Computed values

- F-covered AlN(0001) (3 F per 4 topmost Al), surface Al atom (bonded to 3 N, and to C of the adsorbate; 1.7 Å below the adsorbate-free surface's top heavy atom) beside intact adsorbed AlMe2Cl, adsorption density 1.00 nm⁻²: r2SCAN ΔSCF on r2SCAN+rVV10 geometries (remark: its lab check passed, but had no case like this; the slab has an unscreened polarization field; the slab's own field lowers the top's lines by roughly 0.55 eV against the substrate's; at best metastable, as a reacted form is lower; a bond of the surface opens) core-level Al 2p3/2 binding-energy shift (relative to the substrate's own line) 0.03 eV, initial-state part of the Al 2p3/2 shift (relative to the substrate's own line) -0.04 eV
- hydroxylated α-Al2O3(0001), with 15.3 bridging OH per nm², Al atom (bonded to 3 I, and to 3 O of the surface) of intact adsorbed AlI3, coverage 0.73 per nm²: HSE06 ΔSCF on r2SCAN+rVV10 geometries (remark: its lab check passed, but had no case like this) core-level Al 2p3/2 binding-energy shift (relative to the substrate's own line) 1.38 eV